Calculated properties

MnPt7 in Cmmm, +1.5% biaxial strain in the (001) plane by vdW-DF2 -> density of states within about 0.2 eV of the Fermi energy 1.160 states/eV per atom, spin polarization P close to the Fermi level 17.70 %, largest atomic spin magnetic moment 3.837 μ_B
Ta2Mn3Al in Cmmm, on the lattice of V2Mn3Al by PBEsol -> density of states within about 0.2 eV of the Fermi energy 0.859 states/eV per atom, spin polarization P close to the Fermi level -41.83 %, largest atomic spin magnetic moment 0.532 μ_B
Ag4Cu3Al in I4/mmm, +3.6% uniaxial strain along [001] by PBEsol -> density of states within about 0.2 eV of the Fermi energy 0.282 states/eV per atom, E(ε) − E(0) 3.561 meV per atom, uniaxial stress σ (positive in tension) 2.180 GPa
InNi2Al in P4/mmm by LDA -> density of states within about 0.2 eV of the Fermi energy 0.424 states/eV per atom, mean Fermi speed 6.692 10⁵ m/s
hexagonal yttrium disilicide, -2% uniaxial strain along [0001] by LDA -> density of states within about 0.2 eV of the Fermi energy 0.577 states/eV per atom, mean Fermi speed 7.008 10⁵ m/s
Hf6Ga2Ge in P4/mmm by vdW-DF-cx -> density of states within about 0.2 eV of the Fermi energy 1.010 states/eV per atom
Fe3Sn2 in R-3m by TASK -> density of states within about 0.2 eV of the Fermi energy 0.547 states/eV per atom, spin polarization P close to the Fermi level -46.56 %, largest atomic spin magnetic moment 2.638 μ_B [measured: ordered moment 2.02 μB (rhombohedral, for Fe, 4.2 K)]
Rb2WClI2Br3 in Fmm2, +0.5% uniaxial strain along [100] by r2SCAN -> density of states within about 0.2 eV of the Fermi energy 1.171 states/eV per atom